{"compound": "Ni₅Al₃ (100)", "space_group": "Pbam", "system": "12.4 Å thick film", "method": "hybrid DFT (HSE06)", "workfunction [eV]": 4.40}
{"compound": "Ga2AlPAs2", "space_group": "Imm2", "system": "(010) surface, 5.9 Å film", "method": "DFT (PBEsol)", "conduction band minimum below the vacuum level [eV]": 5.05}
{"compound": "NiAu₄Sn₁₀", "space_group": "R3̄m", "method": "DFT (PBEsol)", "c33 [GPa]": 104.5, "c44 [GPa]": 12.26, "VRH Poisson's ratio": 0.456, "polycrystalline longitudinal sound velocity [km/s]": 3.070, "transverse wave speed cT in a polycrystalline solid [km/s]": 0.876, "ΘD (elastic) [K]": 103.5}
{"compound": "Mn₃Ir (111)", "space_group": "Pm3̄m", "system": "4.1 Å thick film", "method": "PBEsol+SOC", "remark": "doubtful: the cells may be in different spin or electronic states, so their differences needn't come from the stated change", "magnetic moment per atom [Bohr magnetons per atom]": 0.00}
{"compound": "Ta₂Mo₃", "space_group": "R3̄m", "system": "neutral Ta monovacancy (V_Ta), 35-site supercell, μ_Ta at the Ta-rich limit", "method": "optB86b-vdW", "remark": "doubtful: it includes the strain energy of another functional's geometry", "E_f [eV]": 4.54}
{"compound": "pseudo-scheelite CsO₄I (001)", "system": "14.4 Å thick film", "method": "hybrid DFT (HSE06)", "mean nearest-neighbour distance [Å]": 1.990, "film thickness t from the outermost nuclear positions [Å]": 12.47, "shortest interatomic distance [Å]": 1.762}
{"compound": "D03 triiron aluminide", "system": "Ir substituting for Fe (Ir_Fe) (next to 8 Fe), on 1 of 24 sublattice sites", "method": "r²SCAN+rVV10", "remark": "doubtful: it includes the strain energy of another functional's geometry", "substitution energy E_sub [eV]": -0.12}
{"compound": "Ti₂MnIr₂NiAl₂", "space_group": "P4̄m2", "system": "Au substituting for Ir (Au_Ir) (site 1 of 2), on 1 of 8 sublattice sites", "method": "DFT (r2SCAN)", "substitution energy E_sub [eV]": 1.82}
{"compound": "U₂SbN₂", "space_group": "I4/mmm", "method": "DFT (PBEsol)", "electronic DOS in a window of about ±0.4 eV centered on the Fermi energy [states/eV per atom]": 1.581, "spin polarization near the Fermi level [%]": 83.09, "VRH shear modulus G [GPa]": 54.08, "E_VRH [GPa]": 140.4, "c11 [GPa]": 237.1, "c12 [GPa]": 78.11}
{"compound": "Au3InSbBi", "space_group": "P21/m", "method": "DFT (PBEsol)", "incompressibility [GPa]": 79}
{"compound": "UBN", "space_group": "Cmcm", "method": "r²SCAN+SOC", "electronic DOS in a window of about ±0.2 eV centered on the Fermi energy [states/eV per atom]": 1.503}
{"compound": "ZrTi₂VN₄", "space_group": "R3̄m", "system": "S substituting for N (S_N) (next to 3 Ti and 3 Zr), on 1 of 16 sublattice sites", "method": "hybrid DFT (HSE06)", "electronic DOS in a window of about ±0.4 eV centered on the Fermi energy [states/eV per atom]": 0.196, "spin polarization near the Fermi level [%]": -28.11, "total magnetization of the cell [Bohr magnetons]": 5.022, "largest local spin magnetic moment μ_spin [Bohr magnetons]": 1.934}
{"compound": "MgAgCl3", "space_group": "R-3", "system": "(11-20) surface, 13.0 Å film", "method": "DFT (PBEsol)", "conduction band minimum below the vacuum level [eV]": 4.09}
{"compound": "V₅Ru₂", "space_group": "C2/m", "method": "r²SCAN+SOC", "remark": "doubtful: it includes the strain energy of another functional's geometry", "formation energy [eV per atom]": -0.36}
{"compound": "AlB₂ (aluminium diboride)", "space_group": "P6/mmm", "system": "(101̄1)-oriented surface, 18.3 Å thick film", "method": "SCAN+rVV10", "remark": "doubtful", "workfunction [eV]": 4.38}
{"compound": "BaMgAg (100)", "space_group": "I4/mmm", "system": "7.1 Å thick film", "method": "N12", "surface energy γ [J m-2]": 0.55}